Computed values

Calculations on PtReHf$_2$ in No. 123 with PBEsol (remark: doubtful: differences from other cells or methods may come from unequal k-meshes, smearings or other settings) yield a shear modulus (VRH average) of 83.29 GPa, a polycrystalline Young's modulus (Hill) of 220.8 GPa, a second-order elastic constant C$_{11}$ of 334.9 GPa, a second-order elastic constant C$_{12}$ of 156.4 GPa, a second-order elastic constant C$_{13}$ of 152.5 GPa and a second-order elastic constant C$_{33}$ of 308.1 GPa.

Calculations on Cd$_3$Zn$_2$Se$_3$Te$_2$ in No. 160 with Stillinger-Weber (force field) yield a shear modulus (VRH average) of 24.67 GPa, a polycrystalline Young's modulus (Hill) of 64.07 GPa, a second-order elastic constant C$_{11}$ of 88.72 GPa, a second-order elastic constant C$_{12}$ of 36.69 GPa, a second-order elastic constant C$_{13}$ of 33.76 GPa and a second-order elastic constant C$_{33}$ of 91.46 GPa.